Simulation summary

| compound | space group | system | functional | result |
|---|---|---|---|---|
| NiPd₂CuSn₄ | C2/m, No. 12 | uniaxially strained by +2.4% along [001] | DFT (PBEsol) | density of states within about 0.2 eV of the Fermi level 0.468 states/eV per atom; energy relative to the unstrained cell 2.103 meV/atom; uniaxial stress, positive in tension 1.449 GPa |
| ordered PbSe₀.₅S₁.₅ | Pma2, No. 28 | - | r2SCAN meta-GGA | energy of formation -0.41 eV/atom |
| Cd3BaO4 | Cmmm | - | r2SCAN meta-GGA | density 7.474 g/cm³; mean distance to the nearest neighbour 2.404 Å; lattice constant a 6.945 Å; lattice constant b 9.840 Å; lattice constant c 3.501 Å; mean distance from the Ba site to its 6 nearest neighbours 2.585 Å |
| InB3N4 | Cm | - | sX-LDA | calculated smallest direct gap 1.019 eV |